Formula & Space group & Theory & V/N [Å^3/atom] \\
\hline
Zr2NiBi & P21/m & r²SCAN & 20.9 \\
YbPuP$_2$O$_8$ & C2 & r²SCAN & 12.4 \\